Relaxed structures from a DFT study of a regular Si-Si bond near the interface of SiO2 on Si(001) (model 2)

They can include metastable forms and reference structures, such as a clean host or a free molecule. Learned potentials proposed many of the starting structures, and made any amorphous part.

A reaction's end (ClH7O84Si167), relaxed in r2SCAN:
259
Lattice="12.1738 0 0 0 12.1738 0 0.0833 -0.0539 29.9199" pbc="T T T"
H 12.134 8.191 0.05
Si 9.08 6.956 0.195
Si 7.029 10.751 0.528
O 7.862 7.94 0.646
Si 4.112 5.246 0.674
Si 0.941 0.409 0.808
O 8.613 5.582 0.914
H 3.527 1.23 1.117
Si 10.063 3.011 1.07
O 3.862 6.799 1.051
Si 11.174 7.76 1.081
O 2.05 11.423 1.133
Si 4.913 1.759 1.218
Si 0.027 4.096 1.213
Si 10.913 11.645 1.242
Si 7.322 8.845 1.925
O 2.991 9.102 1.875
Si 6.151 0.053 2.205
Si 8.739 4.594 2.216
Si 1.138 2.334 2.288
Si 4.739 3.756 2.372
Si 3.544 7.653 2.406
Si 2.518 10.566 2.446
Si 9.924 1.153 2.463
Si 12.06 6.071 2.452
Si 10.998 9.659 2.454
Si 6.745 4.277 3.522
Si 5.594 8.003 3.493
Si 7.935 0.665 3.622
Si 9.036 9.192 3.607
Si 4.357 11.497 3.606
Si 2.957 3.003 3.675
Si 1.8 6.679 3.695
Si 10.277 5.462 3.807
Si 0.64 10.225 3.817
Si 11.648 1.814 3.86
Si 6.137 6.131 4.883
Si 3.681 1.163 4.967
Si 7.315 2.482 4.976
Si 2.396 4.841 5.04
Si 9.644 7.354 5.03
Si 4.945 9.715 5.005
Si 8.497 10.998 5.005
Si 10.977 3.659 5.142
Si 0.052 12.11 5.116
Si 1.226 8.434 5.158
Si 5.493 1.834 6.336
Si 4.298 5.485 6.292
Si 1.897 0.565 6.407
Si 9.118 3.038 6.41
Si 7.864 6.71 6.391
Si 11.505 7.891 6.421
Si 3.108 9.097 6.392
Si 6.71 10.365 6.393
Si 10.341 11.543 6.39
Si 0.621 4.275 6.472
Si 6.1 0.018 7.726
Si 9.745 1.199 7.745
Si 4.89 3.666 7.699
Si 8.51 4.878 7.749
Si 3.687 7.274 7.732
Si 1.256 2.404 7.756
Si 12.149 6.093 7.804
Si 7.29 8.537 7.756
Si 10.943 9.733 7.77
Si 2.486 10.923 7.763
Si 7.928 0.589 9.093
Si 11.589 1.786 9.102
Si 3.074 3.049 9.096
Si 6.698 4.253 9.106
Si 10.327 5.466 9.142
Si 1.84 6.719 9.107
Si 5.475 7.92 9.114
Si 9.117 9.128 9.117
Si 0.625 10.336 9.105
Si 4.294 11.582 9.108
Si 7.301 2.395 10.446
Si 2.449 4.88 10.443
Si 3.673 1.222 10.476
Si 10.953 3.605 10.453
Si 6.112 6.102 10.457
Si 9.736 7.321 10.478
Si 1.231 8.536 10.495
Si 4.878 9.762 10.467
Si 8.536 10.958 10.48
Si 12.2 12.145 10.494
Si 5.499 1.798 11.844
Si 9.125 2.966 11.801
Si 0.609 4.26 11.778
Si 4.288 5.486 11.794
Si 7.922 6.729 11.836
Si 11.551 7.939 11.848
Si 3.055 9.193 11.842
Si 6.7 10.371 11.82
Si 1.858 0.596 11.855
Si 10.372 11.524 11.861
Si 1.244 2.461 13.145
Si 8.513 4.827 13.083
Si 12.125 6.068 13.132
Si 3.702 7.339 13.114
Si 9.726 1.156 13.211
Si 4.925 3.663 13.153
Si 7.357 8.602 13.192
Si 6.041 12.13 13.239
Si 10.99 9.736 13.299
Si 2.448 10.971 13.301
Si 1.82 6.744 14.353
Si 11.589 1.85 14.482
Si 3.109 3.037 14.473
Si 6.754 4.274 14.519
Si 10.272 5.41 14.477
Si 5.529 7.96 14.489
Si 7.875 0.514 14.574
Si 9.142 9.163 14.669
Si 0.625 10.39 14.707
Si 4.27 11.514 14.723
Si 2.577 4.978 15.653
Si 7.392 2.433 15.829
Si 6.369 6.213 15.809
Si 9.42 7.121 15.842
Si 10.938 3.623 15.879
Si 1.2 8.412 15.895
Si 12.173 0.16 15.988
Si 3.672 1.287 15.952
Si 4.86 9.581 16.075
Si 8.495 10.969 16.121
O 7.885 6.672 16.425
Si 0.647 4.549 16.927
Si 4.226 6.048 17.016
Si 11.535 7.399 17.035
Si 10.127 0.225 17.205
Si 5.565 1.997 17.19
Si 9.295 2.495 17.232
Si 1.789 0.96 17.331
Si 3.217 8.245 17.253
O 0.154 6.028 17.477
Si 6.735 9.983 17.496
O 5.275 3.343 18.057
H 2.155 12.024 18.246
O 6.066 0.899 18.276
O 11.338 8.271 18.388
Si 1.433 3.054 18.512
Si 4.247 4.419 18.695
O 8.875 2.951 18.772
O 3 8.562 18.858
Si 6.045 11.628 18.99
O 2.864 3.642 19.067
Cl 10.379 5.481 19.25
O 9.868 10.217 19.235
Si 7.252 8.429 19.303
O 6.278 7.112 19.439
O 8.816 7.927 19.376
Si 10.513 11.687 19.389
Si 10.25 8.685 19.492
O 4.557 11.409 19.608
O 0.417 2.917 19.772
O 12.084 11.7 19.846
H 9.3 5.523 19.96
O 4.888 4.947 20.087
O 7.121 11.646 20.204
Si 8.806 3.019 20.39
Si 2.952 8.356 20.465
H 6.983 9.205 20.534
O 9.68 0.146 20.628
Si 5.396 6.386 20.612
O 2.35 0.055 20.797
O 4.095 7.299 20.945
O 1.464 7.918 20.92
O 10.997 8.621 20.912
O 7.823 1.876 20.962
O 10.274 2.85 21.033
O 8.147 4.404 20.977
Si 3.677 11.298 20.956
Si 8.143 0.3 21.13
Si 11.871 2.748 21.204
O 3.256 9.762 21.184
Si 0.773 12.119 21.167
Si 12.217 7.909 21.698
O 0.182 1.316 21.775
O 11.748 6.38 21.835
O 6.335 6.053 21.902
O 4.581 11.739 22.215
O 0.13 3.854 22.281
Si 7.287 4.801 22.322
O 0.67 10.984 22.287
H 8.012 12.045 22.521
O 6.453 3.504 22.81
Si 12.032 5.281 22.96
O 0.116 8.641 23.151
O 8.264 5.219 23.549
Si 12.225 10.212 23.545
O 1.18 5.766 23.729
Si 4.598 0.004 23.765
O 4.936 1.576 23.785
O 10.711 10.752 23.769
O 10.829 5.292 24.024
Si 6.074 2.65 24.131
O 3.14 11.887 24.401
Si 9.43 4.785 24.6
O 5.718 11.39 24.611
O 9.549 3.172 24.718
O 7.332 1.851 24.784
O 8.212 10.617 24.773
O 6.318 8.866 24.944
O 0.956 10.485 24.867
O 3.251 5.206 25.048
O 5.632 6.321 24.978
Si 9.73 11.09 25.013
O 9.656 0.533 25.215
O 5.481 3.704 25.193
Si 1.665 5.389 25.205
Si 6.727 10.379 25.34
Si 8.826 1.911 25.422
Si 4.751 5.085 25.549
Si 2.383 10.962 25.48
O 0.983 3.962 25.613
Si 6.053 7.593 25.885
O 3.307 9.692 25.87
O 9.188 5.458 26.056
O 1.283 6.609 26.204
O 10.326 10.181 26.208
O 2.918 2.43 26.574
O 7.386 7.258 26.734
O 0.454 1.546 26.814
Si 1.384 2.897 26.773
O 4.855 7.904 26.925
O 2.153 11.743 26.874
O 8.745 2.224 27.004
O 6.667 10.533 26.97
H 3.635 2.655 27.177
O 4.731 5.183 27.164
Si 8.284 6.028 27.271
Si 3.729 8.994 27.279
O 12.02 8.495 27.491
Si 1.095 7.426 27.592
Si 11.133 9.869 27.562
Si 0.91 0.221 27.666
O 7.314 4.82 27.77
O 2.427 8.295 27.931
O 12.014 11.2 27.854
O 5.439 2.924 28.091
O 1.148 3.687 28.147
Si 5.783 4.515 28.177
O 5.506 0.297 28.255
O 4.414 10.057 28.306
Si 5.831 10.868 28.347
O 9.289 0.152 28.477
Si 8.873 1.719 28.519
O 9.174 6.592 28.508
O 0.926 6.275 28.738
O 10 9.784 28.744
Si 5.866 1.672 29.042
O 1.285 0.74 29.158
O 7.461 1.811 29.296
Si 1.321 4.783 29.299
O 9.878 2.651 29.377
O 5.515 5.121 29.642
Si 9.394 11.094 29.567
O 2.895 4.715 29.745

A reaction's end (ClH7O84Si167), relaxed in r2SCAN:
259
Lattice="12.1738 0 0 0 12.1738 0 0.0833 -0.0539 29.9199" pbc="T T T"
H 12.109 8.19 0.045
Si 9.056 6.961 0.197
Si 7.024 10.759 0.531
O 7.838 7.946 0.647
Si 4.098 5.252 0.657
Si 0.923 0.423 0.815
O 8.588 5.587 0.915
O 3.847 6.803 1.045
H 3.512 1.24 1.101
Si 10.048 3.021 1.075
Si 11.15 7.765 1.08
O 2.03 11.431 1.13
Si 4.897 1.767 1.206
Si 0.013 4.106 1.205
Si 10.899 11.656 1.25
Si 7.303 8.85 1.927
O 2.971 9.106 1.87
Si 6.131 0.061 2.201
Si 8.718 4.6 2.217
Si 1.117 2.346 2.292
Si 4.722 3.763 2.36
Si 12.039 6.075 2.45
Si 3.524 7.656 2.4
Si 2.498 10.569 2.44
Si 9.9 1.162 2.465
Si 10.976 9.664 2.453
Si 6.723 4.28 3.523
Si 5.571 8.006 3.494
Si 7.91 0.671 3.623
Si 9.014 9.195 3.608
Si 4.336 11.502 3.602
Si 2.942 3.011 3.67
Si 1.78 6.681 3.69
Si 10.256 5.467 3.806
Si 0.62 10.228 3.813
Si 11.623 1.823 3.86
Si 6.111 6.131 4.888
Si 3.658 1.167 4.963
Si 7.288 2.485 4.98
Si 2.374 4.843 5.039
Si 9.618 7.356 5.031
Si 4.92 9.719 5.005
Si 8.469 11.001 5.003
Si 10.95 3.664 5.144
Si 0.025 12.114 5.106
Si 1.202 8.433 5.153
Si 5.466 1.834 6.34
Si 4.271 5.478 6.3
Si 1.866 0.57 6.396
Si 9.092 3.042 6.413
Si 7.838 6.711 6.396
Si 11.48 7.891 6.417
Si 3.083 9.094 6.388
Si 6.684 10.368 6.397
Si 10.315 11.546 6.383
Si 0.597 4.276 6.47
Si 6.075 0.022 7.733
Si 9.725 1.199 7.742
Si 4.857 3.656 7.714
Si 3.658 7.27 7.733
Si 2.448 10.923 7.744
Si 1.228 2.404 7.755
Si 8.478 4.878 7.756
Si 12.119 6.092 7.802
Si 7.258 8.539 7.761
Si 10.911 9.734 7.759
Si 7.914 0.596 9.096
Si 11.566 1.786 9.105
Si 3.036 3.032 9.113
Si 6.667 4.248 9.118
Si 10.299 5.463 9.145
Si 1.808 6.714 9.107
Si 5.442 7.914 9.12
Si 9.09 9.132 9.115
Si 0.591 10.335 9.091
Si 4.248 11.579 9.088
Si 2.408 4.874 10.448
Si 4.811 9.763 10.447
Si 3.632 1.189 10.488
Si 7.296 2.398 10.463
Si 10.928 3.603 10.46
Si 6.073 6.093 10.47
Si 9.701 7.32 10.473
Si 1.185 8.536 10.482
Si 8.512 10.963 10.481
Si 12.178 12.137 10.489
Si 5.479 1.771 11.822
Si 9.116 2.986 11.837
Si 0.577 4.249 11.796
Si 4.239 5.476 11.805
Si 7.891 6.727 11.838
Si 11.515 7.932 11.841
Si 2.994 9.187 11.84
Si 6.635 10.388 11.769
Si 1.824 0.542 11.888
Si 10.357 11.537 11.862
Si 1.237 2.433 13.14
Si 4.913 3.63 13.117
Si 8.522 4.862 13.133
Si 12.074 6.066 13.14
Si 3.609 7.334 13.112
Si 7.243 8.617 13.124
Si 9.734 1.166 13.235
Si 6.012 12.114 13.233
Si 10.938 9.727 13.285
Si 2.386 10.901 13.375
Si 3.129 2.963 14.446
Si 1.76 6.687 14.388
Si 5.432 7.96 14.45
Si 11.612 1.861 14.518
Si 6.717 4.266 14.488
Si 9.005 9.248 14.55
Si 7.856 0.52 14.558
Si 10.275 5.476 14.575
Si 4.26 11.47 14.74
Si 0.529 10.274 14.801
Si 2.62 4.905 15.598
Si 6.225 6.193 15.742
Si 9.172 7.247 15.74
Si 7.417 2.449 15.787
Si 11.023 3.677 15.939
Si 12.16 0.124 16.01
Si 3.702 1.246 15.967
Si 1.077 8.227 16.035
Si 4.834 9.536 16.108
Si 8.459 10.991 16.117
O 7.704 6.737 16.337
H 9.988 7.824 16.856
Si 0.868 4.373 17.011
Si 4.189 5.991 17.014
Si 10.102 0.257 17.208
Si 5.629 1.982 17.174
Si 9.328 2.542 17.187
Si 3.177 8.178 17.286
Si 1.854 0.756 17.357
Si 6.749 9.94 17.521
Si 11.848 6.934 17.63
O 0.815 5.803 17.907
O 5.417 3.347 18.038
Cl 10.219 5.605 18.108
H 2.246 11.728 18.139
O 6.132 0.868 18.241
Si 1.605 2.818 18.537
O 8.912 3.087 18.694
Si 4.328 4.356 18.686
O 11.607 7.951 18.846
O 2.974 8.503 18.888
O 10.229 10.131 18.995
Si 6.065 11.616 18.99
O 3.029 3.447 19.06
Si 7.347 8.422 19.367
Si 10.598 11.664 19.352
O 6.364 7.109 19.462
O 8.932 7.991 19.528
Si 10.397 8.676 19.64
O 4.571 11.457 19.608
O 0.582 2.861 19.794
O 12.152 11.803 19.843
O 4.93 4.95 20.063
O 7.127 11.633 20.215
Si 8.882 3.074 20.313
Si 2.983 8.346 20.503
Si 5.45 6.379 20.609
H 7.019 9.209 20.575
O 9.701 12.097 20.634
O 2.389 0.079 20.839
O 7.951 1.859 20.822
O 10.376 2.83 20.865
O 4.149 7.297 20.949
O 8.261 4.415 20.987
O 1.507 7.948 21.034
Si 3.713 11.314 20.967
Si 8.189 0.288 21.096
O 11.033 8.821 21.114
Si 0.81 -0.021 21.203
Si 11.947 2.752 21.179
O 3.312 9.771 21.169
O 0.222 1.344 21.839
O 11.712 6.464 21.828
Si 0.079 7.985 21.801
O 6.375 6.022 21.898
O 0.117 3.918 22.222
O 4.618 11.729 22.232
Si 7.356 4.785 22.296
O 0.685 10.99 22.293
H 8.021 -0.032 22.514
O 6.531 3.465 22.755
Si 12.014 5.33 22.927
O 0.195 8.668 23.275
O 8.267 5.215 23.571
Si 0.078 10.258 23.587
O 1.167 5.799 23.701
Si 4.628 0.026 23.773
O 4.967 1.596 23.762
O 10.73 10.782 23.782
O 10.831 5.314 24.01
Si 6.111 2.667 24.097
O 3.17 11.931 24.418
Si 9.444 4.795 24.607
O 5.739 11.424 24.639
O 9.582 3.183 24.729
O 7.352 1.874 24.789
O 8.226 10.633 24.778
O 5.61 6.358 24.949
O 6.323 8.892 24.94
O 0.964 10.591 24.905
O 3.243 5.216 25.008
Si 9.742 11.11 25.022
O 5.503 3.746 25.124
O 9.669 0.549 25.231
Si 1.658 5.408 25.174
Si 8.843 1.929 25.429
Si 6.744 10.397 25.351
Si 4.747 5.105 25.506
Si 2.409 11.022 25.507
O 0.972 3.982 25.584
Si 6.05 7.611 25.869
O 3.309 9.729 25.88
O 9.207 5.466 26.066
O 1.287 6.62 26.189
O 10.334 10.195 26.214
O 2.919 2.49 26.54
Si 1.377 2.923 26.75
O 7.383 7.258 26.711
O 0.46 1.562 26.805
O 4.857 7.922 26.916
O 2.193 11.795 26.909
O 8.75 2.242 27.01
O 6.683 10.536 26.983
O 4.727 5.184 27.123
H 3.621 2.651 27.179
Si 8.279 6.034 27.263
Si 3.733 9.009 27.278
O 12.027 8.508 27.486
Si 1.099 7.436 27.578
Si 11.146 9.885 27.564
Si 0.917 0.249 27.672
O 7.305 4.826 27.755
O 12.035 11.213 27.849
O 2.431 8.302 27.922
O 5.432 2.929 28.073
O 1.129 3.708 28.125
O 5.507 0.302 28.25
Si 5.771 4.522 28.15
O 4.42 10.062 28.313
Si 5.836 10.875 28.352
O 9.283 0.163 28.479
Si 8.868 1.73 28.522
O 9.152 6.602 28.51
O 0.922 6.289 28.727
O 10.014 9.8 28.747
Si 5.86 1.682 29.032
O 1.263 0.774 29.169
O 7.453 1.824 29.294
Si 1.306 4.794 29.286
O 9.87 2.662 29.382
O 5.492 5.131 29.613
Si 9.392 11.104 29.568
O 2.879 4.718 29.736

A reaction's end (ClH7O84Si167), relaxed in r2SCAN:
259
Lattice="12.1738 0 0 0 12.1738 0 0.0833 -0.0539 29.9199" pbc="T T T"
H 12.128 8.19 0.049
Si 9.074 6.956 0.199
Si 7.026 10.752 0.532
O 7.857 7.941 0.65
Si 4.11 5.248 0.675
Si 0.939 0.41 0.809
O 8.609 5.582 0.918
H 3.527 1.233 1.117
Si 10.061 3.012 1.076
O 3.863 6.802 1.051
Si 11.17 7.76 1.082
O 2.049 11.424 1.133
Si 4.912 1.761 1.218
Si 0.026 4.097 1.216
Si 10.912 11.646 1.244
Si 7.32 8.847 1.929
O 2.991 9.104 1.875
Si 6.15 0.056 2.207
Si 8.738 4.595 2.22
Si 1.137 2.335 2.29
Si 4.738 3.758 2.372
Si 3.544 7.655 2.407
Si 2.517 10.567 2.446
Si 9.924 1.153 2.467
Si 12.059 6.072 2.453
Si 10.997 9.66 2.454
Si 6.744 4.277 3.525
Si 5.593 8.004 3.495
Si 7.934 0.665 3.624
Si 9.035 9.193 3.609
Si 4.357 11.498 3.607
Si 2.958 3.004 3.676
Si 1.8 6.68 3.695
Si 10.277 5.463 3.809
Si 0.64 10.226 3.817
Si 11.649 1.814 3.863
Si 6.137 6.132 4.885
Si 3.682 1.164 4.969
Si 7.315 2.482 4.979
Si 2.396 4.842 5.041
Si 9.645 7.355 5.032
Si 4.945 9.717 5.006
Si 8.497 10.998 5.006
Si 10.977 3.66 5.144
Si 0.053 12.109 5.117
Si 1.227 8.434 5.158
Si 5.493 1.834 6.338
Si 4.298 5.485 6.293
Si 1.898 0.565 6.408
Si 9.119 3.039 6.412
Si 7.864 6.71 6.392
Si 11.506 7.892 6.421
Si 3.109 9.097 6.393
Si 6.71 10.365 6.394
Si 10.342 11.543 6.391
Si 0.622 4.275 6.473
Si 6.101 0.017 7.727
Si 9.748 1.198 7.745
Si 4.891 3.667 7.7
Si 3.688 7.274 7.733
Si 1.257 2.404 7.757
Si 8.511 4.879 7.75
Si 12.149 6.093 7.805
Si 7.291 8.537 7.757
Si 10.945 9.733 7.77
Si 2.488 10.923 7.764
Si 7.931 0.588 9.093
Si 11.591 1.786 9.103
Si 3.076 3.049 9.096
Si 6.699 4.254 9.108
Si 10.328 5.466 9.143
Si 1.84 6.719 9.108
Si 5.475 7.92 9.115
Si 9.119 9.127 9.117
Si 0.627 10.336 9.105
Si 4.296 11.58 9.109
Si 7.306 2.394 10.445
Si 2.45 4.88 10.443
Si 3.676 1.221 10.474
Si 10.955 3.605 10.454
Si 6.114 6.103 10.458
Si 9.739 7.322 10.479
Si 1.233 8.536 10.496
Si 4.879 9.759 10.47
Si 8.537 10.957 10.48
Si 0.028 12.144 10.494
Si 5.504 1.794 11.841
Si 9.127 2.966 11.802
Si 0.611 4.259 11.78
Si 4.288 5.485 11.794
Si 7.924 6.731 11.837
Si 11.554 7.94 11.848
Si 3.056 9.19 11.846
Si 6.703 10.368 11.821
Si 1.862 0.594 11.852
Si 10.373 11.522 11.86
Si 1.249 2.457 13.142
Si 4.93 3.659 13.145
Si 8.517 4.829 13.083
Si 12.132 6.071 13.131
Si 3.702 7.335 13.119
Si 9.726 1.154 13.21
Si 7.362 8.602 13.197
Si 6.044 12.127 13.238
Si 10.991 9.736 13.301
Si 2.45 10.972 13.301
Si 1.821 6.738 14.363
Si 11.592 1.844 14.477
Si 3.119 3.028 14.466
Si 6.754 4.275 14.513
Si 10.279 5.418 14.472
Si 5.531 7.956 14.49
Si 7.875 0.513 14.575
Si 9.145 9.167 14.678
Si 0.626 10.397 14.707
Si 4.274 11.509 14.722
Si 2.585 4.961 15.65
Si 7.39 2.436 15.821
Si 6.371 6.21 15.809
Si 9.423 7.123 15.847
Si 3.677 1.28 15.948
Si 10.945 3.624 15.861
Si 1.199 8.421 15.895
Si 12.167 0.162 15.995
Si 4.862 9.576 16.077
Si 8.493 10.974 16.131
O 7.888 6.665 16.423
Si 0.654 4.528 16.924
Si 4.227 6.04 17.015
Si 11.548 7.387 17.037
Si 10.118 0.242 17.217
Si 5.569 1.991 17.188
Si 9.297 2.518 17.213
Si 1.794 0.953 17.327
Si 3.216 8.241 17.251
O 0.209 6.034 17.413
Si 6.734 9.972 17.504
O 5.271 3.331 18.061
H 2.156 12.014 18.242
O 6.079 0.885 18.261
O 11.372 8.189 18.437
Si 1.436 3.037 18.518
O 8.902 3.045 18.73
Si 4.247 4.412 18.696
O 2.998 8.559 18.858
Si 6.04 11.622 18.991
O 2.861 3.64 19.069
O 9.919 10.197 19.184
O 8.831 7.911 19.344
Si 7.266 8.409 19.304
Cl 10.449 5.36 19.398
Si 10.509 11.683 19.397
O 6.272 7.112 19.451
Si 10.257 8.666 19.484
O 4.545 11.426 19.603
O 0.443 2.86 19.792
O 12.08 11.714 19.856
O 4.884 4.941 20.086
O 7.102 11.634 20.217
Si 8.817 3.076 20.355
H 11.076 5.84 20.455
Si 2.963 8.361 20.465
H 7.027 9.191 20.538
Si 5.394 6.377 20.619
O 9.664 0.077 20.657
O 2.344 0.05 20.815
O 7.825 1.889 20.831
O 4.086 7.289 20.948
O 1.465 7.943 20.93
O 10.979 8.603 20.926
O 10.267 2.782 21.015
O 8.151 4.401 21.018
Si 3.68 11.305 20.958
Si 8.124 0.331 21.108
Si 11.859 2.71 21.206
O 3.275 9.763 21.185
Si 0.768 12.11 21.183
Si 12.225 7.939 21.706
O 0.18 1.298 21.819
O 11.777 6.376 21.811
O 6.312 6.039 21.92
O 4.584 11.748 22.216
O 0.094 3.854 22.262
Si 7.275 4.788 22.328
O 0.662 10.951 22.282
H 7.963 -0.012 22.521
O 6.442 3.483 22.81
Si 12.019 5.265 22.968
O 0.098 8.628 23.173
O 8.219 5.213 23.586
Si 12.215 10.209 23.557
O 1.158 5.765 23.732
Si 4.593 0.003 23.769
O 4.924 1.574 23.809
O 10.705 10.753 23.774
O 10.792 5.313 23.993
Si 6.066 2.649 24.141
O 3.131 11.877 24.395
Si 9.407 4.787 24.605
O 5.708 11.388 24.618
O 9.553 3.175 24.72
O 7.327 1.858 24.8
O 8.206 10.621 24.775
O 6.312 8.867 24.946
O 0.95 10.48 24.874
O 3.236 5.205 25.044
O 5.611 6.328 24.98
Si 9.722 11.094 25.017
O 9.653 0.536 25.217
O 5.473 3.71 25.196
Si 1.653 5.391 25.211
Si 6.721 10.379 25.344
Si 8.825 1.916 25.426
Si 4.738 5.088 25.55
Si 2.379 10.96 25.484
O 0.964 3.968 25.614
Si 6.046 7.595 25.887
O 3.301 9.691 25.878
O 9.198 5.457 26.067
O 1.275 6.616 26.202
O 10.32 10.183 26.21
O 2.909 2.443 26.556
O 7.385 7.254 26.727
O 0.446 1.548 26.817
Si 1.375 2.9 26.772
O 4.856 7.909 26.935
O 2.149 11.75 26.872
O 8.754 2.231 27.008
O 6.664 10.531 26.974
H 3.624 2.643 27.17
O 4.715 5.185 27.165
Si 8.28 6.027 27.273
Si 3.726 8.995 27.287
O 12.015 8.498 27.492
Si 1.089 7.429 27.595
Si 11.127 9.872 27.564
Si 0.905 0.224 27.668
O 7.303 4.82 27.763
O 2.423 8.294 27.936
O 12.01 11.202 27.854
O 5.43 2.924 28.089
O 1.148 3.688 28.147
Si 5.773 4.515 28.174
O 5.505 0.298 28.256
O 4.408 10.062 28.311
Si 5.828 10.87 28.352
O 9.284 0.154 28.48
Si 8.873 1.722 28.522
O 9.164 6.592 28.512
O 0.921 6.274 28.736
O 9.996 9.786 28.747
Si 5.863 1.675 29.041
O 1.283 0.741 29.158
O 7.458 1.819 29.293
Si 1.318 4.784 29.302
O 9.877 2.652 29.383
O 5.511 5.121 29.639
Si 9.39 11.097 29.571
O 2.891 4.719 29.748
